PBEsol predicts that the (101) surface of Pt4PdNi5 in P4/mmm (10.6 Å film) (remark: doubtful: the cells may differ in a second way, such as a distortion that only some of them made, so their differences needn't come from the stated change) has a work function of 5.11 eV.
r2SCAN predicts that Cu2 La4 O1(100) in I4/mmm, No. 139 (slab thickness = 4.9 Å) has a work function of 2.53 eV.